At the HSE06 on r2SCAN geometries level, an O atom (neighbours Ga at 2.05 Å (which has 5 O), In at 2.16 Å (5 O), In at 2.21 Å (4 O), In at 2.23 Å (5 O); 2.44 Å from the defect) at an O vacancy (charge 0; the missing O was bonded to 2 In and 1 Ga; nearest metals In at 2.4 Å, In at 2.5 Å, Ga at 3.1 Å, Ga at 3.4 Å and In at 3.5 Å) in reduced-density amorphous InGaZnO4 (ρ = 5.24 g cm⁻³) (remark: such values missed their lab check; a learned potential made the glass) shows a quadrupole coupling C_Q of ¹⁷O of 1.13 MHz and a field-gradient asymmetry η of 0.58.